First-principles data

1. amorphous form of InGaZnO4, Zn atom (bonded to 4 O; 2.54 Å from the defect) at an O vacancy holding two H (charge 0; as two H on metals; the missing O was bonded to 1 Ga and 3 Zn; nearest metals Zn at 1.7 Å, Zn at 1.9 Å, Zn at 2.5 Å, Ga at 3.1 Å and In at 3.4 Å): DFT-r2SCAN (remark: such values missed their lab check; a learned potential made the glass) ⁶⁷Zn quadrupole coupling C_Q (eQV_zz/h) 25.0 MHz, η (EFG) 0.83